Simulation summary

r2SCAN+rVV10 predicts that ordered Sn0.75Ge0.25Te in R3m, no. 160 has a proportion of the positive part of the thermal expansion coefficient α at 300 K cancelled by phonons with Grüneisen parameter γ < 0, from the r2SCAN functional of 3 %.
r²SCAN predicts that CdSb2O6 in P-31m, no. 162 has a proportion of the positive part of the thermal expansion coefficient α at 300 K cancelled by phonons with Grüneisen parameter γ < 0, from the r2SCAN functional of 0.00 %.